First-principles data

With r²SCAN+rVV10, we obtain for CrInSe₃ in P2₁/m a mean Bader charge (In) of 1.17 e, a mean Bader charge (Cr) of 1.26 e and a mean Bader charge (Se) of -0.81 e.
With r2SCAN, we obtain for SnAl₅Sr₄Ba in P6̄m2 a shear modulus of 20.7 GPa, a Young's modulus of 52.4 GPa, a Poisson ratio of 0.26, a density of 3.75 g/cm³, a hydrostatic bulk modulus of 36.8 GPa and a universal anisotropy index of 0.01.
With r²SCAN+U, we obtain for CuLiP₃O₉ in P1̄ a nearest neighbours (P–O) of 1.47 Å, a nearest neighbours (Cu–O) of 1.93 Å and a nearest neighbours (Li–O) of 1.97 Å.
Calculations on C₁₂H₁₈O₄ in Cc with r²SCAN+rVV10 yield a formation energy of -0.27 eV/atom.
Calculations on Cs2RbZrOF5 in I4mm with r2SCAN yield a r2SCAN gap without the coupling of 5.45 eV.
Calculations on Tl₃KRb₂Cl₆ in C2/m with r²SCAN+SOC yield a r2SCAN gap with the coupling of 3.87 eV.
With r2SCAN, we obtain for Ag₅KF₈ in P1 a hole mass (at 3° from a) of 1.8 m_e and a hole mass (at 7° from b) of 3.7 m_e.
Calculations on ScMg2Au2Zn2 in R-3m with r2SCAN yield a resistivity times mean free path along worst axis of 37.9 ×10⁻¹⁶ Ω m².